crystal & case & functional & remark & average length of the stretching bonds [Å] \\
\hline
α-cristobalite SiO2(101) with 4.9 single silanols per nm² & band of the Hf-O stretch of OH bonded to Hf (mixed with the motion of the slab's own bonds; the higher in wavenumber of 2 such; one mode per cell) at the reacting site after the step Hf-O-H* + SiH(NMe2)3 → Hf-O-SiH(NMe2)2* + HNMe2 (earlier: HfCl4 binds at O-H and loses Cl as HCl, then H2O replaces the grafted group's Cl with OH, releasing HCl (three times)), 1.6 nm² cell & rev-vdW-DF2 & the product may have lower forms & 1.942 \\